Calculated properties

Q: What does DFT (PBEsol) give for ordered SrSe<sub>0.25</sub>Te<sub>0.75</sub> (Cmmm) (constrained to the Ca<sub>4</sub>SeTe<sub>3</sub> lattice)?
A: The bulk modulus B is 68 GPa.